First-principles data

SnSSe [Pm] was studied in PBE+D3, where its hole effective mass mh* harmonically averaged over directions equals 0.542 m_e.

Within PBE+D3(BJ), Ti3F6Br5Cl [C2] is found to have a hole effective mass mh* harmonically averaged over directions of 1.204 m_e and a highest Γ-point phonon frequency of the simulation cell of 578.7 1/cm.

rhombohedral GaLaO3 was studied in r2SCAN (remark: doubtful), where its hole effective mass mh* harmonically averaged over directions equals 1.301 m_e.

Within r2SCAN, ScAlInGaO6 [R3] (remark: doubtful) is found to have a hole effective mass mh* harmonically averaged over directions of 2.220 m_e.

Al12P10SbAs [Amm2] was studied in r2SCAN+rVV10, where its hole effective mass mh* harmonically averaged over directions equals 0.400 m_e.

Within r2SCAN+rVV10, a sheet of WSSe [Cm] (1 layer thick) is found to have a hole effective mass mh* harmonically averaged over directions of 0.408 m_e.

Within r2SCAN+rVV10, Na2S3 [Cmc21] is found to have a hole effective mass mh* harmonically averaged over directions of 1.666 m_e.

Within PBE, SnGe2O6 [C2] (remark: doubtful) is found to have a hole effective mass mh* harmonically averaged over directions of 5.007 m_e.

Within LDA, HfZrBr4Cl4 [P2] (remark: doubtful) is found to have a hole effective mass mh* harmonically averaged over directions of 1.535 m_e.

Within mBJ, CaCd3C4O12 [P-1] is found to have a hole effective mass mh* harmonically averaged over directions of 3.040 m_e.

Within LDA, a sheet of Ge2SSe [P2_1/m] (1 layer thick) is found to have a hole effective mass mh* harmonically averaged over directions of 0.142 m_e.

Within PBEsol, Li4AgCl3Br2 [Immm] (remark: doubtful) is found to have a hole effective mass mh* harmonically averaged over directions of 1.447 m_e.